Simulation summary

[PET-OMAD-S (machine-learned potential)] NaAgCl2 (space group P4/mmm), (110) surface, 8.3 Å film: surface formation energy = 0.17 J/m2
[PBE] trigonal AlGa₃In₂Sb₆ (space group P3m1, no. 156): unit-cell parameter a = 4.498 Å, lattice parameter c = 22.06 Å